Simulation summary

Calculations on a hexagonal wurtzite Al0.67Sc0.33N(0001) slab between the Al-terminated (001) surfaces of two RuAl electrodes shorted together (8 cation planes thick, ordered alloy with zigzag chains of the rarer cation, CsCl-type RuAl strained to fit the film, abrupt single-domain model) with spin-polarized r2SCAN+rVV10 on geometries relaxed without spin (remark: the same calculation in r2SCAN+rVV10 missed its lab check; the electrode is strained by up to 5.5%; includes any change in the interface's bonding) yield an electron barrier change ΔΦn upon polarization switching (away from the electrode minus toward it) of -0.04 eV.